When tetragonal InPbRbP2 (P-4m2, #115) is calculated with DFT (PBEsol), the formation enthalpy is 0.0 eV atom⁻¹. When cubic CdZnYEr (F-43m, #216) is calculated with PET-OMat-S (machine-learned potential), the bulk modulus is 56 GPa. We ran DFT-LDA on ScBN2 (P-6m2) (on the lattice of AlBN2) and found that its DOS within ~0.2 eV of EF is 0.424 states/eV per atom and its average Fermi velocity is 2.579 10⁵ m/s. When hexagonal SnSi2 (P6/mmm, #191) (P = 3 GPa) is calculated with PW91, the calculated energy gap is 0.0 eV. When rhombohedral ordered InP0.5Sb0.5 (R3m, #160) is calculated with PBE+D4, the calculated energy gap is 0.0 eV. We ran AM05 on tetragonal MnHfSr2O6 (I4/m, #87) and found that its highest spin magnetic moment among all atomic sites is 2.563 μ_B. We ran LAK on Hf2CoPt3Si4 (P-4m2) and found that its total magnetic moment per atom is 0.1 μB per atom. We ran DFT (PBEsol) on orthorhombic Al6NbTi (Cmmm, #65) and found that its atomic volume is 16 A^3/atom.